[SCAN+rVV10] tetragonal CaIrAlGa5 (space group #99) (remark: doubtful: it includes the strain energy of another functional's geometry): excess enthalpy over a mechanical mixture of P4/mmm CaIrGa6 and P4/mmm CaIrAl6 = 65.89 meV/atom